Computed values

CrMnNiGa (F-43m, No. 216) / r2SCAN / m(Cr): -2.66 μ_B / m(Mn): 3.64 μ_B / m(Ni): 0.61 μ_B / m(Ga): 0.03 μ_B
Ba4Pa3VO12 (Im-3m, No. 229) / r2SCAN / m(Pa): 0.27 μ_B / m(V): 2.20 μ_B
GdZn2 (Imma, No. 74) / r2SCAN / m(Gd): 7.26 μ_B
TiTa5Fe6 (Immm, No. 71) / r2SCAN / m(Ti): -0.62 μ_B
cubic perovskite strontium ferrate(IV) / r²SCAN+U / m(Fe): 3.50 μ_B / m(O): 0.06 μ_B [observed: ordered moment = 2.7 μB (cubic perovskite, for Fe, 77 K, stoichiometric, helical order), ordered moment = 0.3 μB (for O, approximate value, neutron diffraction)]
ScMnFeC2 (I-4m2, No. 119) / r2SCAN / m(Sc): -0.04 μ_B / m(Mn): 1.81 μ_B / m(Fe): 0.90 μ_B / m(C): -0.11 μ_B
KEuPSe4 (Pnma, No. 62) / r²SCAN+rVV10 / m(Eu): 6.84 μ_B
Co5Rh (Amm2, No. 38) / r2SCAN / m(Rh): 0.81 μ_B
K3NpCl6 (P2_1/c, No. 14) / r²SCAN+U / m(Np): 3.70 μ_B
MgCrTeO6 (P-31c, No. 163) / r2SCAN / m(Cr): 1.99 μ_B / m(O): -0.07 μ_B
triiron silicide (P4/mmm, No. 123) / r2SCAN / m(Si): -0.12 μ_B
BaScPuO6 (P-31c, No. 163) / r²SCAN+U / m(Pu): 1.24 μ_B / m(O): -0.08 μ_B
AmPO4 monazite / r2SCAN / m(Am): 5.54 μ_B
Cr3Co2N (P4132) / r2SCAN / m(Co): 1.77 μ_B / m(N): -0.05 μ_B
Pt2CoAl (I4/mmm, No. 139) / r2SCAN / m(Pt): 0.16 μ_B / m(Co): 2.02 μ_B / m(Al): -0.04 μ_B
MgInVO4 (P4_1, No. 76) / r²SCAN+U / m(V): 1.55 μ_B
Sr3Mn2FeO9 (P-3m1, No. 164) / r²SCAN+U / m(Mn): 2.66 μ_B / m(Fe): 3.86 μ_B
Sc12NiIn3 (P4/mmm, No. 123) / r2SCAN / m(Ni): -0.03 μ_B
Nb2Ni2Sn (P4_2/mnm, No. 136) / r2SCAN / m(Ni): 0.10 μ_B
V2MnCo9 (P4/mmm, No. 123) / r2SCAN / m(V): -1.26 μ_B / m(Mn): 3.52 μ_B
Ba2RhRuO6 (C2/m, No. 12) / r2SCAN / m(Rh): 0.22 μ_B / m(Ru): 1.43 μ_B
Sr3Fe2TiO9 (P-3m1, No. 164) / r²SCAN+U / m(Fe): 3.48 μ_B / m(Ti): 0.06 μ_B
YScRuO6 (P-31c) / r2SCAN / m(Ru): 1.13 μ_B / m(O): 0.06 μ_B
BaGdZn3GaO7 (P6_3mc, No. 186) / r2SCAN / m(Gd): 6.85 μ_B
Ni6ZnAl (P4/mmm, No. 123) / r2SCAN / m(Al): -0.03 μ_B
sillenite Bi12CrO20 / r²SCAN+U / m(Cr): 1.51 μ_B
Cs2KNpF6 (R-3m, No. 166) / r²SCAN+U / m(Np): 3.42 μ_B
Cs2LiAmCl6 (Fm-3m, No. 225) / r²SCAN+rVV10 / m(Am): 5.71 μ_B
Na2CuMgF6 (P2_1/c, No. 14) / r2SCAN / m(Cu): 0.79 μ_B
Cu2Br3 (Imm2, No. 44) / r²SCAN+rVV10 / m(Cu): 0.14 μ_B
RaNiAtO6 (C2, No. 5) / r²SCAN+U / m(Ni): 1.00 μ_B
VFe2Ni5 (Fmm2, No. 42) / r2SCAN / m(V): -1.39 μ_B / m(Fe): 2.99 μ_B